Calculated properties

compound & space group & system & method & theoretical electronic band gap [eV] \\
\hline
calcium iridium boride (Ca3Ir2B) & C2/c & (110) face, film thickness 12.2 Å & hybrid DFT (HSE06) & 0.00 \\